Calculated properties

We ran r²SCAN-D4//ωB97X-D3(BJ) on the gas-phase ion-pair formation e⁻ + tBuCOOH → (CH3)3CCO2⁺ (as loosely held pieces) + H⁻ + e⁻ (parent molecule: pivalic acid) (remark: not checked against measurements) and found that its thermochemical reaction threshold ΔE(0 K) is 9.36 eV.
We ran HSE06 on r²SCAN geometries on a Ga atom (bonded to 4 O; to 5 O without the defect; 2.42 Å from the defect) at an O vacancy (charge 0; the missing O was bonded to 2 In and 1 Ga; nearest metals In at 1.7 Å, In at 1.8 Å, Ga at 2.4 Å, Ga at 3.5 Å and In at 3.7 Å) in InGaZnO4 quenched into the amorphous state at 270 K ps⁻¹ (remark: such values missed their lab check; a learned potential made the glass; includes a lasting rearrangement of the glass) and found that its ⁷¹Ga C_Q is 47.7 MHz.
We ran r²SCAN-D4//ωB97X-D3(BJ) on gaseous WSF (name: fluorosulfidotungsten) (remark: the doublet is spin-contaminated, so the true gap may differ much) and found that its doublet-state electronic energy with respect to the quartet state is 0.38 eV.
When O bound to the Ni vacancy in cubic nickel monoaluminide in Pm-3m (O next to 4 Al and 1 Ni) is calculated with PBEsol on rescaled r²SCAN geometries (remark: not checked against measurements), the binding energy of interstitial oxygen to the vacancy excluding ZPE (positive for attraction) is 1.47 eV and the Eb(O–vacancy) for interstitial O (positive = bound, incl. r²SCAN ZPE) is 1.50 eV.